First-principles data

FePt2 (I4/mmm) was studied in r2SCAN meta-GGA, where its largest site-resolved magnetic moment equals 3.34 Bohr magnetons, its saturation magnetization equals 1.05 T, its spin polarization ratio at the Fermi energy (absolute value) equals 41 % and its energy of the lowest non-ferromagnetic order relative to the ferromagnetic state equals 14 meV per magnetic atom. Within r2SCAN meta-GGA, brownmillerite-type Sr2Fe2O5 (No. 46) is found to have a largest site-resolved magnetic moment of 3.76 Bohr magnetons, a saturation magnetization of 0.00 T and an energy of the lowest non-ferromagnetic order relative to the ferromagnetic state of -300 meV per magnetic atom. As measured, Sr2Fe2O5 (Pnma) has an ordered moment of 4.5 μB (for Fe, 77 K).